Simulation summary

Q: What does G0W0 from HSE06 give for La2NiGaO6 in P21/c (start: HSE06)?
A: The QP energy gap Eg from HSE06-based G0W0 is 1.91 eV, the minimum spin-conserving direct band gap (HSE06+G0W0) is 2.14 eV, the CBM exchange splitting (G0W0, HSE06 starting point) is 0.18 eV and the energy separation between spin-up and spin-down valence band maxima from one-shot GW on HSE06 is 1.24 eV.